* Ni5Cu7 in P3m1, #156, manganese replacing copper (MnCu) (site 6 of 7), 14.3% Mn substitution: HSE06 average DOS within approximately ±0.4 eV of the Fermi level 0.279 states/eV per atom, spin polarization near the Fermi level -17.03 %, net spin magnetization integrated over the cell 8.902 μ_B, maximum local spin moment 4.088 μ_B
* La3Sn4Bi in I4/mcm, #140, neutral lanthanum vacancy (VLa) (8-fold site), 32-atom supercell: LDA average DOS within approximately ±0.4 eV of the Fermi level 0.505 states/eV per atom
* Fe2Co8Ni5Pd in Cm, #8: BEEF-vdW average DOS within approximately ±0.4 eV of the Fermi level 1.070 states/eV per atom, spin polarization near the Fermi level -70.79 %, maximum local spin moment 2.670 μ_B
* VCr3 in P4/mmm, #123, neutral chromium antisite on the vanadium site (Cr_V), 32-atom supercell: SG4 average DOS within approximately ±0.4 eV of the Fermi level 0.628 states/eV per atom